crystal & functional & transition-state Cu–Cl bond length for the bond being broken [Å] & d(Al–Cl) at the transition state for the incipient bond [Å] & rigid-slab imaginary frequency at the first-order saddle point, given as a positive number [cm⁻¹] & q_Bader(ads) at the TS [e] & ΔZPE‡ (forward) [eV] \\
\hline
AlH₂* + CuCl* -> AlH₂Cl* + Cu* on Al/Cu-terminated θ CuAl₂ (101) & rev-vdW-DF2 & 2.52 & 2.94 & 73 & -1.12 & 0.00 \\